Simulation summary

amorphous Ga-Zn oxide (Ga:Zn = 5:1), Ga atom (bonded to 5 O; to 6 O without the defect; 2.12 Å from the defect) at an O vacancy (charge +2; the missing O was bonded to 3 Ga and 1 Zn; nearest metals Ga at 2.1 Å, Ga at 2.3 Å, Ga at 2.8 Å, Zn at 2.9 Å and Ga at 3.1 Å); DFT-r2SCAN (remark: not checked against measurements; a learned potential made the glass; includes a lasting rearrangement of the glass; without the cell's charged background, about 0.2 eV higher per unit of positive charge; with the core hole its sign may differ); Ga 1s binding energy shift in the initial-state approximation, relative to the Ga mean in the pristine film: 0.48 eV; initial-state gallium 1s core-electron binding energy minus that of the same atom without the defect: 0.69 eV